{"compound": "orthorhombic Al4Ga3As6Sb", "space_group": "Imm2, orthorhombic", "system": "neutral vacant gallium site (site 2 of 3), 28-atom simulation cell", "method": "PBEsol", "remark": "doubtful", "M_tot per cell [μ_B]": 0.333, "maximum spin magnetic moment on a single atom [μ_B]": 0.041}
{"compound": "PtAg3", "space_group": "Pm-3m", "system": "Zn substituting for Ag, 1 in 24", "method": "PET-OMat-S (machine-learned potential)", "substitution energy [eV]": -0.71}
{"compound": "orthorhombic TiHfSi", "space_group": "Pnma, orthorhombic", "system": "neutral vacant silicon site, 24-atom host supercell, chemical potentials taken from the elemental phases", "method": "TM", "remark": "doubtful: it includes the strain energy of another functional's geometry", "formation energy [eV]": 4.08}
{"compound": "Ti4AuZn", "space_group": "P4/mmm", "system": "(110) surface, 6.4 Å film", "method": "r2SCAN", "DOS within ~0.2 eV of EF [states/eV per atom]": 1.516}